Calculated properties

Ti<sub>2</sub>Co<sub>3</sub>Ni<sub>2</sub>Al<sub>3</sub> (#99), 4 GPa | r²SCAN (remark: doubtful: the cells may be in different spin or electronic states, so their differences needn't come from the stated change) | density of states within about 0.2 eV of the Fermi energy 0.606 states/eV per atom | near-E<sub>F</sub> spin polarization 7.17 % | largest single-site spin moment (m<sub>max</sub>) 1.177 μB
Sr<sub>2</sub>Cu<sub>3</sub>O<sub>5</sub> (#65) | r2SCAN+SOC | density of states within about 0.2 eV of the Fermi energy 0.311 states/eV per atom
Fe4Co4PtNi (Amm2), at 10 GPa | v2-sregTM | density of states within about 0.2 eV of the Fermi energy 0.848 states/eV per atom | near-E<sub>F</sub> spin polarization -41.71 % | largest single-site spin moment (m<sub>max</sub>) 2.668 μB
TiPtNiGa (#216) | PBEsol | density of states within about 0.2 eV of the Fermi energy 0.823 states/eV per atom | mean magnitude of the group velocity on the Fermi surface 2.801 10⁵ m/s
HfVS<sub>3</sub>Te (#156), +1.5% (0001) biaxial strain | rev-vdW-DF2 | density of states within about 0.2 eV of the Fermi energy 0.438 states/eV per atom | near-E<sub>F</sub> spin polarization 70.85 % | largest single-site spin moment (m<sub>max</sub>) 1.198 μB | E<sub>strain</sub> 3.817 meV per atom | mean in-plane stress (negative in compression) 1.889 GPa
LaPtAlGe (#63), uniaxial strain ∥ [010]: +2% | PBEsol | density of states within about 0.2 eV of the Fermi energy 0.621 states/eV per atom | E<sub>strain</sub> 2.090 meV per atom | σ<sub>uniaxial</sub> (tensile > 0) 1.605 GPa
HfCo<sub>2</sub>NiSi<sub>5</sub> (#156), uniaxial strain ∥ [0001]: -1.6% | r²SCAN | density of states within about 0.2 eV of the Fermi energy 0.357 states/eV per atom | E<sub>strain</sub> 2.029 meV per atom | σ<sub>uniaxial</sub> (tensile > 0) -2.576 GPa
CuAg<sub>6</sub>Sn<sub>2</sub> (#189) | AM05 (remark: doubtful: the k-mesh, or the interpolation on it, may be too coarse) | density of states within about 0.2 eV of the Fermi energy 0.240 states/eV per atom
Pd<sub>4</sub>CuIn<sub>5</sub> (#156), -2% (0001) biaxial strain | mBEEF | density of states within about 0.2 eV of the Fermi energy 0.407 states/eV per atom
Sr<sub>2</sub>Pd<sub>3</sub>Sb<sub>4</sub> (#115) | HSE06 | density of states within about 0.2 eV of the Fermi energy 0.336 states/eV per atom
La<sub>4</sub>GeAsTe<sub>2</sub> (#10) | r²SCAN | density of states within about 0.2 eV of the Fermi energy 0.327 states/eV per atom
BaZnSi (#194), +1.2% (10-10) biaxial strain | r²SCAN | density of states within about 0.2 eV of the Fermi energy 0.245 states/eV per atom | E<sub>strain</sub> 2.326 meV per atom | mean in-plane stress (negative in compression) 1.198 GPa